crystal & symmetry & system & functional & remark & result \\
\hline
Ga$_{2}$Cl$_{6}$ bound to hydroxylated α-Al$_{2}$O$_{3}$(0001), areal density of bridging OH 15.3/nm² & - & coverage 0.73 per nm², reacted: split into 2 × GaCl3 (on O), 2 Ga-Cl bonds opened & ωB97M-V//r²SCAN+rVV10 & not checked against measurements; other products may be lower & reactive adsorption energy relative to the gas-phase molecule (negative = exothermic) -2.83 eV \\
aqueous speciation reaction [WO$_{2}$(OH)$_{2}$(H$_{2}$O)$_{2}$] + H$_{4}$SiO$_{4}$ = [WO$_{2}$(H$_{3}$SiO$_{4}$)(OH)(H$_{2}$O)$_{2}$] + H$_{2}$O & - & ligand, in any protonation state: silicate & ωB97M-V/SMD//B3LYP-D4 with no outer waters & not checked against measurements, and ωB97M-V/SMD's mean absolute error on binding constants is 8.1 log units & log_10 K (25 °C) 1.7; standard-state reaction Gibbs free energy (25 °C) -9.8 kJ mol⁻¹ \\
the gas-phase reaction AlI3 + HF → AlFI2 + HI & - & - & transition-state theory on PBE0-D3(BJ) & not checked against measurements; the saddle lies below the separated products; the reactants first form a complex; the barrier from the reactants' complex may be much higher & log10 of the pseudo-first-order rate coefficient (s⁻¹) at 200 °C under 100 Pa of the co-reactant 6.4; log10 of the pseudo-first-order rate coefficient (s⁻¹) at 300 °C under 100 Pa of the co-reactant 5.8; log10 of the pseudo-first-order rate coefficient (s⁻¹) at 400 °C under 100 Pa of the co-reactant 5.5 \\
dissociative ionization of gas-phase SnF$_{3}$Cl by electron impact to give SnF$_{2}$Cl⁺ + F + 2e⁻ & - & - & CCSD(T)//ωB97X-D3(BJ) & not checked against measurements & thermochemical threshold E$_{th}$(0 K) 14.19 eV \\
monoclinic HfO$_{2}$ & - & $\mathrm{Na_{i}}$, chemical potentials referenced to the elemental phases & DFT-HSE06 & a lower state may be missing; not checked against measurements & energy of defect formation with the Fermi level at the gap centre 1.34 eV; favoured charge state with the Fermi energy at the middle of the band gap 1 e; charge-state +1 formation energy (E$_{F}$ at the VB maximum) -1.50 eV; charge-state 0 formation energy (E$_{F}$ at the VB maximum) 3.92 eV \\
a-SiBCN containing 8 at.% H (Si$_{28}$B$_{24}$N$_{54}$C$_{8}$H$_{10}$ cell) & - & reaction Si-N + HF → Si-F + H-N of one molecule with one Si-N bond, at one 1.67 Å bond picked as typical, with the attacked Si bonded to 3 N and 1 C, and the leaving N to 3 Si at angles of 124° and 140° to the bond, in the product & r²SCAN+rVV10 & the glass is a bond-switching model; other bonds change too; the molecule falls apart with no barrier; the attacked bond doesn't fully break & Si···N separation of the attacked centre and the leaving atom 1.82 Å; Si(attacked)–F(molecule) distance 1.74 Å; interatomic distance between the reacting molecule's F and the migrating H 2.15 Å; distance of the transferred hydrogen atom from the leaving nitrogen atom 1.05 Å \\
monoclinic ZrO2 & P21/c & Sn on Zr's site, charge +1, spin 1/2, about C1 symmetry, nucleus: Zr with 7 O at 2.05 to 2.27 Å, 2.27 Å from the atom with the most spin & DD-PBE0 on HSE06 geometries & - & ⁹¹Zr nuclear quadrupole coupling constant (NQCC) -32.6 MHz; net spin within the atom's Voronoi cell -0.013 electrons \\
AlH(CH$_{3}$)$_{2}$* dissociation to Al(CH$_{3}$)$_{2}$* + H* on the RhAl(110) surface exposing both Al and Rh & - & - & harmonic transition-state theory on RPBE//rev-vdW-DF2 & - & log10(k$_{rev}$/s⁻¹) at 300 °C, per site at unit coverages 13.1; log10 of the reaction probability per gas-surface collision at 300 °C 0.0 \\
AlMe3 adsorbed on chlorinated rutile TiO2(110), with 2.6 terminal Cl and 2.6 bridging Cl per nm² & - & not dissociated, surface concentration 0.87E14 cm-2 & HSE06-D3//r²SCAN+rVV10 & not checked against measurements; depends on the slab's thickness; at best metastable, as a reacted form is lower in r2SCAN+rVV10 & E$_{ad}$ with ½ E(Al2Me6) as the gas-phase reference -0.83 eV \\
amorphous In-Ga oxide (In:Ga = 2:1) & - & O atom (bonded to 2 In and 1 Ga; 3.47 Å from the defect) at an O vacancy (charge 0; the missing O was bonded to 2 In and 1 Ga; nearest metals In at 1.5 Å, In at 1.8 Å, Ga at 1.9 Å, Ga at 3.5 Å and In at 3.6 Å) & HSE06 on r²SCAN geometries & such values missed their lab check; a learned potential made the glass & ¹⁷O quadrupole coupling constant (C_Q) 6.05 MHz \\
gaseous Ir(acac) & - & name: (acetylacetonato)iridium & ωB97M-V//ωB97X-D3(BJ) & - & change in cation energy upon geometry optimization from the neutral structure -0.02 eV \\
monoclinic (P21/c) ZrO2 with Ga on 6.25% of the cation sites and Ta on 6.25% of the cation sites & - & stress-free, one quasi-random Zr28Ga2Ta2O64 cell & DFT-PBEsol & not checked against measurements & min(a$_{pc}$, b$_{pc}$, c$_{pc}$) 5.105 Å; intermediate pseudocubic lattice constant 5.168 Å; longest pseudocubic lattice constant 5.299 Å \\
isolated Mo adatom at the B-type step (triangular microfacet) on Ru(0001) & - & - & transition-state theory on r²SCAN+rVV10 with PBEsol's prefactor & this method missed its lab check on barriers; the slab's magnetism may be an artefact & terrace hopping rate per path at 25 °C 290 s⁻¹; terrace hopping rate per path at 100 °C 30000 s⁻¹; terrace hopping rate per path at 250 °C 6.1e+06 s⁻¹; terrace hopping rate per path at 400 °C 1.1e+08 s⁻¹ \\
tetragonal (P42/nmc) HfO$_{2}$ co-doped with 12.5 at.% In and 12.5 at.% Nb (cation basis) & - & relaxed lattice parameters and positions (zero stress), one Hf$_{24}$In$_{4}$Nb$_{4}$O$_{64}$ SQS, no configurational averaging & DFT-r2SCAN & the same calculation in r2SCAN+rVV10 missed its lab check; the tetragonal cell is distorted, and is tetragonal only on average & tr(ε^S)/3 (static, relative) 44.8; minimum principal value of the static relative permittivity tensor at fixed strain 18.2; intermediate principal value of the clamped static dielectric tensor 55.1; ε$_{max}$^S (static, largest principal value) 61.2 \\
the transition state in the aqueous cleavage of the Si-Cl bond of SiH(SiH3)2-Cl (a cluster model of silicon after a halogen's etch) by acid hydrolysis with H3O⁺ & - & 3 further explicit waters, etchant at 1 mol/L, direct path with no adduct; at this point: Si-O forms and Si-Cl breaks & ωB97M-V/SMD//B3LYP-D4 & - & Si(central)–Cl(leaving) Wiberg index 0.18; intrinsic atomic orbital partial charge on the central silicon atom 0.52 e; intrinsic atomic orbital (IAO) charge of the departing chlorine -0.69 e; WBI of the forming Si–O bond 0.45 \\
boron-doped wurtzite GaN (8.33% of cation sites) & - & fully relaxed, one Ga$_{44}$B$_{4}$N$_{48}$ SQS, uniform switching through the layered hexagonal (P6_3/mmc) structure & DFT (LDA) & not checked against measurements & ferroelectric switching energy barrier 445.3 meV per formula unit; energy difference between the reversed and initial states at fixed dopant positions 0.0 meV per formula unit \\
Ru-site W in amorphous Ru$_{72}$B$_{28}$ & - & average over sites & PBEsol on r²SCAN geometries & the same calculation in r2SCAN missed its lab check; a learned potential made the glass; other atoms move most in some hops; sites were chosen for an easy hop of the host's atom & E$_{a}$(vacancy hop) − E$_{a}$(Ru self-hop), from barrier difference minus vacancy binding -0.20 eV \\
BMe3 adsorbed on Si(100)-(2×1), with one H on each dimer atom & - & not dissociated, surface concentration 0.85E14 cm-2 & r²SCAN+rVV10 & - & net atoms-in-molecules (Bader) charge on the adsorbate -0.02 e; shift in the local vacuum level above the surface upon adsorption -0.04 eV \\
ordinary Si-Si bond close to the interface of SiO$_{2}$ with Si$_{0.75}$Ge$_{0.25}$(001) coherently strained to Si & - & 1.6 Å into the Si0.75Ge0.25 from interface 1, total charge 0, reaction: Si-Si + NH3 → Si-NH2 + H-Si & HISS & one path at one site in one model; the bonds that change differ from those named; the start differs between HSE06 and r2SCAN; not checked against measurements & activation energy of the forward reaction 2.77 eV; total-energy change from initial to final state 0.87 eV \\
tetragonal (P42/nmc) phase of ZrO$_{2}$ doped with Er on 6.25% of cation sites, with 1.56% of the O sites vacant for charge compensation & - & -2% biaxial strain relative to the polar phase's (001) plane, lowest-energy orientation for this phase, one Zr$_{30}$Er$_{2}$O$_{63}$ SQS cell & r²SCAN+rVV10 & not checked against measurements & min(a$_{pc}$, b$_{pc}$, c$_{pc}$) 4.974 Å; intermediate pseudocubic lattice constant 5.137 Å; longest pseudocubic lattice constant 5.173 Å \\
gas-phase reaction TaEt4 → TaEt3 + Et & - & - & PBE0-D3(BJ) & a ground state's spin is unsure & enthalpy of bond dissociation at 298 K 277.9 kJ mol⁻¹; ΔS$_{rxn}$ at 298 K and 1 bar 173 J/(mol K) \\
ferroelectric LiTaO3 & R3c & interstitial Ni, in the growth that favours it most, with chemical potentials relative to the elements of 0 eV for Ni & r²SCAN with HSE06 band edges & a lower state may be missing; not checked against measurements & charge-state +4 formation energy (E$_{F}$ at the VB maximum) -8.83 eV; charge-state +3 formation energy (E$_{F}$ at the VB maximum) -7.07 eV; charge-state +2 formation energy (E$_{F}$ at the VB maximum) -5.25 eV; charge-state +1 formation energy (E$_{F}$ at the VB maximum) -0.90 eV; charge-state 0 formation energy (E$_{F}$ at the VB maximum) 3.26 eV; energy of defect formation with the Fermi level at the gap centre 0.18 eV \\
interstitial H in amorphous InGaZnO4 (cooled at 270 K/ps) & - & - & DD-PBE0 & a learned potential made the glass; not checked against measurements; only 14 of 32 sites gave a value; in r2SCAN it would probably ionise first at some sites; a larger cell would probably lower r2SCAN's barrier at some sites & standard deviation over sites of the lowest single-hop barrier, charge -1, from H on metal to a hydroxyl 0.46 eV \\
gas-phase reaction AlCl3(SMe2) → AlCl3 + Me2S & - & - & r²SCAN-D4//PBE0-D3(BJ) & this method missed its lab check & enthalpy of bond dissociation at 298 K 126.0 kJ mol⁻¹ \\
a-Si$_{3}$N$_{4}$ with an areal density of 4.3 per nm² for NH$_{2}$ and 4.3 per nm² for NH & - & reaction CF3COOH → C2O2F3* + H*, 10 Pa gas pressure, 1.16 nm² cell & transition-state theory on HSE06-D3(BJ)//r²SCAN+rVV10 & r2SCAN+rVV10 missed its lab check on sticking probabilities; its edge-sharing tetrahedra may be unusually reactive; no saddle was found; one patch of a glass that a learned potential made; the product can fall back, so it assumes a further step that takes 1 s; the slab has a lower form & log10 of the net rate per site in s⁻¹ at 150 °C, ignoring competing reactions 2.1; log10 of the net rate per site in s⁻¹ at 250 °C, ignoring competing reactions -0.9; log10 of the net rate per site in s⁻¹ at 350 °C, ignoring competing reactions -3.0; log10 of the net rate per site in s⁻¹ at 450 °C, ignoring competing reactions -4.4 \\
alpha-quartz SiO2 & P3221 & F on O's site next to F on O's site, charge -1, spin 1/2, about C1 symmetry, nucleus: O with 2 Si at 1.58 to 1.70 Å, 1.7 Å from the atom with the most spin & PBEsol on HSE06 geometries & this charge is never the stable one & ¹⁷O A$_{iso}$ -93.9 MHz; b(¹⁷O) in A∥ = a + 2b -6.38 MHz; C$_{Q}$(¹⁷O) -5.08 MHz; net spin within the atom's Voronoi cell 0.059 electrons \\
the reaction BH2OH* → BHOH* + H* on Mo(321) & - & - & RPBE//rev-vdW-DF2 & - & intrinsic activation energy of the surface step, from the adsorbed reactant 0.18 eV; apparent activation barrier, referenced to the gas-phase reactant -1.09 eV \\
dissociation of adsorbed RhCl(PF₃)₂ to adsorbed RhCl(PF₃) and PF₃ on the Rh(111) surface with NH preadsorbed at a coverage of 3.8 nm⁻² & - & supercell area of 1.57 nm² & harmonic transition-state theory on RPBE//rev-vdW-DF2 & it may split as it lands; may be too fast, as any rise to the separated fragments isn't counted & 200 °C forward rate constant, log10(k/s⁻¹) 9.1; 300 °C forward rate constant, log10(k/s⁻¹) 9.8; 400 °C forward rate constant, log10(k/s⁻¹) 10.2 \\
surface reaction TaH* + H* → Ta* + H$_{2}$* on the Si-terminated TaSi$_{2}$(10$\bar{1}$2) surface & - & - & harmonic transition-state theory on rev-vdW-DF2 & this method missed its lab check on barriers; the surface itself rearranges & lg(k$_{f}$/s⁻¹) at 200 °C, site-normalised, unit coverages 0.9; lg(k$_{f}$/s⁻¹) at 300 °C, site-normalised, unit coverages 3.0; lg(k$_{f}$/s⁻¹) at 400 °C, site-normalised, unit coverages 4.5 \\
O vacancy occupied by a single H atom in amorphous In-Ga-Zn-O (In:Ga:Zn = 1:3:2) & - & mean over 3 sites with 3 Ga around the site, Fermi level at the conduction band minimum, against ½O2 and ½H2 & DFT-HSE06 & a learned potential made the glass; not checked against measurements & energy required to form the defect in charge state +1 4.44 eV \\
F adatom on Si-precovered tetragonal MoSi$_{2}$(112) (Si termination plus 16.9 Si adatoms/nm²) & - & slab area 1.24 × 10⁻¹⁴ cm² per cell & rev-vdW-DF2 & this method missed its lab check on clean surfaces; the surface itself rearranges; the layer rearranges into a lower form than its reference; the layer has a lower arrangement that the search missed & ΔE$_{ads}$ (negative for stable adsorption) -5.70 eV; change in adsorbate binding energy from the clean surface (positive = weakened, negative = strengthened) -0.08 eV \\
(0001) slab in vacuum with 2 cation layers cleaved from bulk wurtzite GaN (space group P6_3mc) & - & bare, faces named by its polarization as cut & PBEsol on r²SCAN+rVV10 geometries & not checked against measurements; the film left that phase as it relaxed, and what it became depends on the search & surface excess energy per unit area relative to the parent crystal, averaged over both sides 1.278 J/m^2; E$_{rel}$ (ref. bulk WZ, P63mc) 700.7 meV per cation; vacuum level of the positively polarized surface relative to the negatively polarized surface 0.00 eV \\